{"compound": "free-standing (101) slab of polar orthorhombic (Pca21) Hf0.5Zr0.5O2 with 8 cation layers", "system": "polar c axis, alternating Hf and Zr planes, 1×2 supercell, 1 OH⁻ adsorbed on the positive surface and 1 H⁺ on the negative surface per 74 Å² cell", "method": "LDA on r2SCAN+rVV10 geometries", "remark": "not checked against measurements; includes the effect of the field from its faces' net charge; the bare film is only metastable", "energy change from the bare film (per pair of charges put on the faces, taking up H2O, negative if favorable) [eV]": -3.449}